Computed values

DFT-HSE06 run on Sc₂PdPtSb₂ (P4̄m2) (remark: doubtful: it includes the strain energy of another functional's geometry) finished: alloy formation enthalpy from the F4̄3m parent compounds ScPdSb and ScPtSb = 2.110 meV per atom